{"formula": "a shorted capacitor of wurtzite Al0.67Sc0.33N (0001) between Mo(110) electrodes", "case": "8 cation planes thick, ordered alloy with zigzag chains of the rarer cation, bcc Mo strained to fit the film, abrupt single-domain model, with W in place of the metal of the electrode's first plane at its top interface, polarized toward the top interface, at the interface that the polarization points toward", "xc": "r2SCAN+rVV10", "remark": "not checked against measurements", "interface distance d from the film's terminal cations to the electrode's first atomic layer [Å]": 2.62, "buckling of the first electrode layer [Å]": 0.35, "areal charge density σ of the nearer electrode half from Bader analysis [e/nm²]": -3.78, "mean Bader charge q_Bader of the film's outermost N [e]": -2.21, "largest outward offset of the film's N from its terminal cation layer [Å]": -0.36}
{"formula": "t-PbZr0.5Ti0.5O3(001) (space group P4mm) between TiC(001) electrodes in short circuit", "case": "17 cation planes thick, ending in PbO, ordered alloy, rock-salt TiC strained to fit the film, abrupt single-domain model, at the interface that the polarization points away from", "xc": "r2SCAN+rVV10", "remark": "not checked against measurements; the electrode is strained by up to 7.7%", "interface distance d from the film's terminal cations to the electrode's first atomic layer [Å]": 2.79, "buckling of the first electrode layer [Å]": 0.95, "areal charge density σ of the nearer electrode half from Bader analysis [e/nm²]": 2.09, "mean Bader charge q_Bader of the film's outermost O [e]": -1.26, "largest outward offset of the film's O from its terminal cation layer [Å]": 0.44}
{"formula": "wurtzite Al0.67Sc0.33N(0001) film sandwiched between two Pt(111) electrodes under short-circuit boundary conditions", "case": "8 cation planes thick, ordered alloy with zigzag chains of the rarer cation, fcc Pt strained to fit the film, abrupt single-domain model, with Ga in place of all the outermost cations at its top interface, polarized toward the top interface, at the interface that the polarization points toward", "xc": "r2SCAN+rVV10", "remark": "not checked against measurements", "interface distance d from the film's terminal cations to the electrode's first atomic layer [Å]": 2.35, "buckling of the first electrode layer [Å]": 0.04, "areal charge density σ of the nearer electrode half from Bader analysis [e/nm²]": -2.99, "mean Bader charge q_Bader of the film's outermost N [e]": -1.68, "largest outward offset of the film's N from its terminal cation layer [Å]": -0.47}
{"formula": "shorted metal/ferroelectric/metal capacitor with a tetragonal PbTiO3 (001) film (space group P4mm) between a SrO-ended SrRuO3(001) bottom contact and an Ag(001) top contact", "case": "17 cation planes thick, ending in TiO2, cubic perovskite SrRuO3 and fcc Ag strained to fit the film, abrupt single-domain model, polarized away from the top interface, at the interface that the polarization points toward", "xc": "r2SCAN+rVV10", "remark": "not checked against measurements; the top electrode is strained by up to 5.0%", "interface distance d from the film's terminal cations to the electrode's first atomic layer [Å]": 1.94, "buckling of the first electrode layer [Å]": 0.27, "areal charge density σ of the nearer electrode half from Bader analysis [e/nm²]": -0.22, "mean Bader charge q_Bader of the film's outermost O [e]": -1.29, "largest outward offset of the film's O from its terminal cation layer [Å]": -0.18}
{"formula": "a shorted capacitor of polar (Pca21) Hf0.5Zr0.5O2 (111) between Ir(111) electrodes", "case": "6 cation planes thick, ordered alloy, fcc Ir strained to fit the film, abrupt single-domain model, polarization counted from cubic fluorite, with 1/2 N added for each outermost cation at its top interface, polarized away from the top interface, at the interface that the polarization points away from", "xc": "r2SCAN+rVV10", "remark": "not checked against measurements", "interface distance d from the film's terminal cations to the electrode's first atomic layer [Å]": 3.33, "buckling of the first electrode layer [Å]": 0.41, "areal charge density σ of the nearer electrode half from Bader analysis [e/nm²]": 3.96, "mean Bader charge q_Bader of the film's outermost N [e]": -0.88, "mean Bader charge q_Bader of the film's outermost O [e]": -1.22, "largest outward offset of the film's N from its terminal cation layer [Å]": 2.22}
{"formula": "(0001)-oriented WZ GaN between two shorted LaNiO3(001) electrodes terminated by NiO2 planes", "case": "8 cation planes thick, cubic perovskite LaNiO3 strained to fit the film, single domain, at the interface that the polarization points away from", "xc": "r2SCAN+rVV10", "remark": "not checked against measurements; an electrode reconstructed; an interface reacted", "interface distance d from the film's terminal cations to the electrode's first atomic layer [Å]": 2.04, "buckling of the first electrode layer [Å]": 3.12, "areal charge density σ of the nearer electrode half from Bader analysis [e/nm²]": -6.08, "mean Bader charge q_Bader of the film's outermost N [e]": -0.80, "largest outward offset of the film's N from its terminal cation layer [Å]": 3.24}
{"formula": "t-KNbO3(001) (space group P4mm) between Co-terminated CoAl(001) electrodes in short circuit", "case": "16 cation planes thick, ending in NbO2 below and KO above, CsCl-type CoAl strained to fit the film, abrupt single-domain model, polarized toward the top interface, reached by spontaneous reversal from the opposite polarity, at the interface that the polarization points away from", "xc": "r2SCAN+rVV10", "remark": "not checked against measurements", "interface distance d from the film's terminal cations to the electrode's first atomic layer [Å]": 1.95, "buckling of the first electrode layer [Å]": 0.00, "areal charge density σ of the nearer electrode half from Bader analysis [e/nm²]": 1.06, "mean Bader charge q_Bader of the film's outermost O [e]": -1.19, "largest outward offset of the film's O from its terminal cation layer [Å]": 0.06}